Computed values

cubic Cu1 Fe6 In1 N2 (space group Fm3̄m) by r²SCAN -> mass per unit volume 7.93 g/cm³, cohesive energy per atom 4.36 eV per atom, DOS at EF 0.745 per eV per atom
monoclinic Ba3 N2 Sn2 (space group P2₁/m) by r²SCAN -> mass per unit volume 5.50 g/cm³, signed distance to the hull of all other phases (positive above) 77 meV/atom, cohesive energy per atom 3.85 eV per atom, DOS at EF 0.18 per eV per atom
2H-zinc sulphide by r²SCAN -> mass per unit volume 4.13 g/cm³, signed distance to the hull of all other phases (positive above) -597 meV/atom, cohesive energy per atom 3.19 eV per atom [observed: density 4.09 g/cm³ (wurtzite 2H, X-ray density); ZnS (phase not stated): cohesive energy 145.8 kcal/mol (atomization energy per formula unit)]
Fe5B6 (space group Cmmm) by r²SCAN -> mass per unit volume 6.62 g/cm³, signed distance to the hull of all other phases (positive above) 53 meV/atom, cohesive energy per atom 5.67 eV per atom, DOS at EF 0.47 per eV per atom